YHfGe₂N₅ (space group P2₁/m); DFT (r2SCAN); density: 7.41 g/cm³; energy above competing phases: 110 meV/atom; cohesive energy: 5.59 eV/atom
BaWC2 (space group P1); r²SCAN+rVV10; density: 7.62 g/cm³; energy above competing phases: 193 meV/atom; cohesive energy: 6.48 eV/atom; states at Fermi level: 0.43 per eV per atom
Fr2Nd2MgCdPo6 (space group P21/m); r²SCAN+rVV10; density: 7.12 g/cm³; energy above competing phases: 0 meV/atom
Au₂Sc₂SnS₄ (space group P3m1); r²SCAN+rVV10; density: 6.05 g/cm³; energy above competing phases: 136 meV/atom; cohesive energy: 4.75 eV/atom; states at Fermi level: 0.19 per eV per atom
PdOsS3 (space group P63/mmc); r²SCAN+rVV10; density: 7.33 g/cm³; energy above competing phases: 419 meV/atom; cohesive energy: 4.54 eV/atom; states at Fermi level: 0.63 per eV per atom
Hg₄PoTe₃ (space group Cm); r²SCAN+rVV10; density: 8.43 g/cm³; cohesive energy: 1.74 eV/atom
TaFe2Rh (space group P4/mmm); DFT (r2SCAN); density: 12.11 g/cm³; energy above competing phases: 46 meV/atom; cohesive energy: 5.91 eV/atom; states at Fermi level: 0.39 per eV per atom
TiAlAs₂ (space group Pmn2₁); r²SCAN+rVV10; density: 4.65 g/cm³; energy above competing phases: 43 meV/atom; cohesive energy: 4.50 eV/atom; states at Fermi level: 0.34 per eV per atom